Calculated properties

Crystal	Symmetry	System	Theory	Remark	Result
ε1-Cu3Ge	Pmmn	(001) surface	RPBE	-	E_ads(H) from RPBE -0.09 eV; E_ads(S) from RPBE -0.70 eV; hydrogen adsorption energy minus sulfur adsorption energy calculated with the RPBE functional 0.62 eV
PrAg8Al4(100) surface	I4/mmm	-	RPBE	-	E_ads(H) from RPBE -0.15 eV
Ti8ON4(01-12) surface	R-3m	slab: large	RPBE	-	E_ads(H) from RPBE -0.70 eV
Co9Ge4B2(110) surface	I-42m	-	RPBE	-	E_ads(H) from RPBE -0.47 eV
NbMnSi(11-21) surface	P-62m	-	RPBE	-	E_ads(H) from RPBE -0.78 eV
Ti2WIn	Fm-3m	(110) surface, slab: large	RPBE	-	E_ads(H) from RPBE -1.00 eV; OH adsorption energy (RPBE) -1.724 eV; RPBE adsorption energy of H relative to that of OH 0.72 eV
Hg2ZnS3	Cmc21	(100) surface	RPBE	-	E_ads(H) from RPBE 0.87 eV
Ti2NbPd(110) surface	P4/mmm	slab: large	RPBE	-	E_ads(H) from RPBE -1.00 eV; E_ads(N) from RPBE -3.06 eV; hydrogen adsorption energy minus nitrogen adsorption energy calculated with the RPBE functional 2.062 eV
HfTi2O(021) surface	Cmmm	-	RPBE	-	E_ads(H) from RPBE -1.05 eV
Ti8Si	C2/m	slab: large	RPBE	-	E_ads(H) from RPBE -0.96 eV
Ti3Nb2MoB4	Amm2	-	RPBE	−1.00 eV and −1.09 eV on other faces	E_ads(H) from RPBE -1.25 eV
YHgCd2(110) surface	Cmcm	-	RPBE	-	E_ads(H) from RPBE 0.02 eV
Fe2TiGa	Fm-3m	(311) surface	RPBE	-	E_ads(H) from RPBE -0.63 eV; CH3 adsorption energy (RPBE) 0.57 eV; RPBE adsorption energy of H relative to that of CH3 -1.20 eV
InAlBi2	I-42d	-	RPBE	-	E_ads(H) from RPBE 0.52 eV
Ni8GeSi7	P-1	-	RPBE	-	E_ads(H) from RPBE -0.35 eV; E_ads(S) from RPBE -1.47 eV; hydrogen adsorption energy minus sulfur adsorption energy calculated with the RPBE functional 1.12 eV
Sr3GaGe3(001) surface	Imm2	-	RPBE	-	E_ads(H) from RPBE -0.18 eV; OH adsorption energy (RPBE) -1.57 eV; RPBE adsorption energy of H relative to that of OH 1.39 eV
CrB-type CaSi	Cmcm	(010) surface	RPBE	-	E_ads(H) from RPBE 0.01 eV; NH2 adsorption energy (RPBE) -0.72 eV; RPBE adsorption energy of H relative to that of NH2 0.73 eV
Eu2RuH6(111) surface	Fm-3m	-	RPBE	-	E_ads(H) from RPBE 1.12 eV
CuGeAsS	Pmn21	(010) surface	RPBE	-	E_ads(H) from RPBE 0.48 eV
AuCu3-type USn3(111) surface	-	-	RPBE	-	E_ads(H) from RPBE 0.46 eV; OH adsorption energy (RPBE) -1.27 eV; RPBE adsorption energy of H relative to that of OH 1.72 eV
Bi3FeO6(110) surface	Cmc21	-	RPBE	relaxed again to a volume 9% larger than its try's	E_ads(H) from RPBE -0.18 eV
Co19Si8B4(111) surface	C2	-	RPBE	-	E_ads(H) from RPBE -0.47 eV; E_ads(S) from RPBE -1.94 eV; hydrogen adsorption energy minus sulfur adsorption energy calculated with the RPBE functional 1.47 eV
MgCN2 (magnesium cyanamide)	R-3m	(01-12) surface plane	RPBE	-	E_ads(H) from RPBE 1.77 eV
Zr6AlN	R-3	(0001) surface, slab: large	RPBE	-	E_ads(H) from RPBE -0.983 eV